D03 Mn3Si
functional: r2SCAN
highest magnetic moment on any atom: 3.08 μ_B
net magnetization: 0.259 T
magnitude of the spin polarization at the Fermi level: 100 %
ferromagnetic stabilization energy relative to the lowest competing magnetic order: -124 meV per magnetic atom
experiment: ordered moment = 0.2 μB (Heusler type, for Mn, Mn II site, approximate)

Mn2CoB2(201) surface in P4/mbm
functional: r2SCAN
γ_surf: 2.65 J/m2

1T-PtS2(0001) surface
functional: r2SCAN+rVV10
valence band maximum below the vacuum level: 5.99 eV

CsAsCl4 in P2_1
functional: r2SCAN
mean atomic volume: 33.7 A^3/atom

CaV5O7 in Cmcm
functional: HSE06
computed direct gap Eg^dir: 1.64 eV
mass density: 5.06 g/cm³
ΔE vs. competing phases: 21 meV/atom

Zr3ZnS in Cmcm
functional: r2SCAN
mean atomic volume: 19.7 A^3/atom

LaI4 in P-1
functional: rev-vdW-DF2
formation enthalpy: -1.23 eV/atom

Co6Si2B in P-62m
functional: PBEsol+DMFT at 600 K with a fixed double counting, paramagnetic
PM-state E_gap (DMFT): 0.0 eV
mass enhancement m*/m from DFT+DMFT: 1.76
DMFT electronic specific heat coefficient per formula unit: 67.4 mJ/(mol K²)
largest unscreened (instantaneous) local moment along one axis within DMFT: 1.46 μ_B
largest long-lived local moment along one axis in paramagnetic DMFT: 0.45 μ_B